With r2SCAN+rVV10, we obtain for the reaction O-BCl2* + H2 → O-BHCl* + HCl (co-reactant's ligand exchange; following O-H* + BCl3 → O-BCl2* + HCl; the grafted B is bonded to one O of the surface) on α-cristobalite SiO2(101) surface with 4.9 single silanol groups/nm² (lateral cell size 1.63 nm²) a calculated initial band gap Eg of the thin slab with its surface states of 6.60 eV, a calculated band gap of the thin slab at the transition state (surface states included) of 6.47 eV and a calculated band gap of the thin slab after the reaction step (surface states included, any gas-phase product removed) of 6.72 eV.

Calculations on the reaction N-H* + Al(OMe)3 → N-Al(OMe)2* + MeOH (first ligand exchange) on (0001) surface of β-Si3N4 covered with NH2 (6.0 nm⁻²) and NH (6.0 nm⁻²) (lateral cell size 1.50 nm²) with HSE06-D3(BJ)//r2SCAN+rVV10 yield a calculated initial band gap Eg of the thin slab with its surface states of 4.14 eV, a top of the slab's occupied states referenced to vacuum before the step of -4.86 eV, a lowest unoccupied orbital energy of the unreacted slab on the vacuum scale of -0.72 eV, a calculated band gap of the thin slab after the reaction step (surface states included, any gas-phase product removed) of 4.20 eV, a slab HOMO energy vs. vacuum after reaction (any gas-phase product removed) of -5.09 eV and an E_LUMO − E_vac of the slab after reaction, with any gaseous byproduct removed of -0.89 eV.

With r2SCAN+rVV10, we obtain for the reaction Si-H* + Y(MeCp)3 → Si-Y(MeCp)2* + MeCpH (ligand exchange on a hydrogen-ended surface) on Si(100)-(2×1) with a monolayer of hydrogen (one H on every dimerized Si) (lateral cell size 1.18 nm²) (remark: its k-points omit Γ, so the gap may be too wide) a calculated initial band gap Eg of the thin slab with its surface states of 1.69 eV, a calculated band gap of the thin slab at the transition state (surface states included) of 1.68 eV and a calculated band gap of the thin slab after the reaction step (surface states included, any gas-phase product removed) of 1.67 eV.